DFT results

With GGA-PBEsol, we obtain for Ga12Sn3Sb6TeS2 (space group Fmm2) an avg. distance from S to its 4 NNs of 2.489 Å.
Calculations on C1 Hf4 N3 (space group P4/mmm, No. 123) with HSE06 yield a density of states within about 0.2 eV of the Fermi energy of 0.226 states/eV per atom.
With r2SCAN+D3(BJ)-ATM, we obtain for the Ca1 Ir1 O4(010) surface (space group P21/c, No. 14) (film 5.1 angstroms in thickness) a net magnetic moment μ of 0.17 μB per atom.
Calculations on Mg1 O3 V1 (space group Cmcm, No. 63) with HSE06 yield a highest spin magnetic moment among all atomic sites of 0.784 μ_B.